{"compound": "Mn2GaB6", "space_group": "R-3m", "method": "PET-OMat-S (machine-learned potential)", "compression modulus [GPa]": 195}
{"compound": "Ca2SnF8", "space_group": "C2/m", "system": "on the lattice of Sr2SnF8", "method": "DFT (r2SCAN)", "remark": "without LO-TO splitting", "highest Γ-point phonon frequency [cm⁻¹]": 563}
{"compound": "MgIr2Ga", "space_group": "Fm-3m", "method": "DFT (PBEsol)", "remark": "without LO-TO splitting", "highest Γ-point phonon frequency [cm⁻¹]": 350}
{"compound": "Sn2Se", "space_group": "P63/mmc", "method": "DFT (PBEsol)", "remark": "without LO-TO splitting", "highest Γ-point phonon frequency [cm⁻¹]": 145}